With r2SCAN+rVV10, we obtain for the GaNb₃(110) surface in P4₂/n, No. 86 an E_surf of 2.19 J/m^2. With r2SCAN+rVV10, we obtain for Cd₃Cu₈RhSe₈Sn₄Te₈ in Imm2, No. 44 a V/N of 26.3 A^3/atom. Calculations on Bi₂RuZr₆ in P6̄2m, No. 189 with r²SCAN yield a K0 of 113 GPa. With DD-r2SCANH with spin-orbit coupling, we obtain for OsSi2 in Cmce a difference between the lowest direct and fundamental band gaps (E_dir − Eg) in DD-r2SCANH of 0.12 eV. With r2SCAN+rVV10, we obtain for F₆NaSb in Fm3̄m, No. 225 a ρ of 3.05 g cm⁻³, a decomposition energy ΔEd (compound minus competing phases) of 21 meV per atom and an E_coh of 3.89 eV/atom. Calculations on GeN₂Zr₃ in P6₃/mmc, No. 194 with r²SCAN yield a ρ of 7.14 g cm⁻³, a decomposition energy ΔEd (compound minus competing phases) of 102 meV per atom, an E_coh of 6.58 eV/atom and a density of states at the Fermi level of 0.30 per eV per atom. Calculations on the IrPrSn₂(103) surface in Immm, No. 71 with r²SCAN yield an E_surf of 0.95 J/m^2. Calculations on orthorhombic CaHfO₃ with r2SCAN+U ΔSCF, scaled to measurement yield a predicted lowest Ce³⁺ 4f → 5d excitation energy of 3.83 eV.